Calculated properties

[r²SCAN] Mn9Zn3O16 (C2): largest on-site spin moment = 4.430 μB
[GGA-PBE] TiVS4, sheet (remark: doubtful): largest on-site spin moment = 0.229 μB